{"compound": "polar orthorhombic (Pca21) HfO2 with Y on 3.12% of the cation sites and V on 3.12% of the cation sites", "system": "stress-free, one quasi-random Hf30YVO64 cell, single domain, axis 1 the long one and 3 along the polarization as counted from fluorite", "method": "r²SCAN+rVV10", "electronic (clamped-ion) part of the piezoelectric coefficient e33 [C/m2]": 0.62, "internal-strain contribution to the piezoelectric constant e33 [C/m2]": -2.26, "clamped-ion elastic stiffness constant c33 [GPa]": 452}